orthorhombic YSeCl (Pmmn) | rev-vdW-DF2 | K_0: 28 GPa
orthorhombic CuBiBaTe3 (Cmcm), in the unit cell of BaYCuTe3 | r2SCAN meta-GGA | median photon energy of the optical transitions: 3.192 eV
tetragonal MnRb2H4 (I4/mmm) | GGA-PBEsol (remark: not the ground state) | crystal density: 3.289 g/cc | mean distance to the closest neighbouring atom: 2.131 Å | lattice parameter along the a axis: 3.938 Å | c lattice constant: 14.97 Å | mean distance d_avg of the 6 nearest atoms from the Mn site: 1.910 Å
tetragonal AgPt8 (I4/mmm) | optPBE-vdW | ΔH_f: 0.04 eV per atom
VCu8 (I4/mmm), +4.5% uniaxial strain along [001] | GGA-PBEsol (remark: not the ground state) | total magnetic moment per atom: 0.26 μ_B/atom
Sb2S3, 2D sheet | HSE06@PBE | VBM depth below vacuum: 5.87 eV
monoclinic SnHf4S10 (C2/m) | revPBE0 | computed minimum direct band gap: 2.722 eV
ZnAl2SnN4 (Pm), Pm order with 62% unlike pairs | GGA-PBEsol | energy per atom referenced to the Pm-ordered phase with 46% unlike pairs: 3.004 meV/atom
triclinic C19Cr2Fe3O19Sb2 (P-1), -3% axial strain in the [010] direction | DFT-LDA (remark: doubtful) | hole effective mass m_h* harmonically averaged over directions: 3.944 m₀
orthorhombic Bi3SnO7 (C222_1) | optB88-vdW (remark: doubtful: it includes the strain energy of another functional's geometry) | ΔH_f: -1.39 eV per atom
tetragonal Ag7Mo (I4/mmm) | GGA-PBEsol (remark: not the ground state; doubtful) | electronic density of states near the Fermi level (within about 0.4 eV): 0.588 states/eV per atom | highest spin moment of any atom: 2.523 μB
monoclinic HfMg4GeO8 (C2/m) | r2SCAN meta-GGA | mean first-shell distance ⟨R⟩ for the Mg site: 2.045 Å
orthorhombic Nb7C2N5 (Immm) | r2SCAN meta-GGA | electronic density of states near the Fermi level (within about 0.4 eV): 0.415 states/eV per atom
rhombohedral AlMo4W2Ti (R3m), ordering with R3m symmetry, 75% of pairs unlike | EAM (force field) | arithmetic mean of the Voigt and Reuss shear moduli: 93.53 GPa | Young's modulus E in the Hill approximation: 243.9 GPa | maximum zone-centre phonon frequency ω_max of the modelled cell: 280.9 cm⁻¹ | energy per atom referenced to the R-3m-ordered phase with 100% unlike pairs: -32.65 meV/atom | ν_H: 0.304 | polycrystalline longitudinal elastic wave velocity v_l: 5.612 km/s
orthorhombic CO2 (Pbcn), under 6 GPa | r2SCAN+D3(BJ) (remark: doubtful) | hole effective mass m_h* harmonically averaged over directions: 2.052 m₀
Fe3CoPtNi (P4mm) | GGA-PBEsol | ΔH_f: -0.04 eV per atom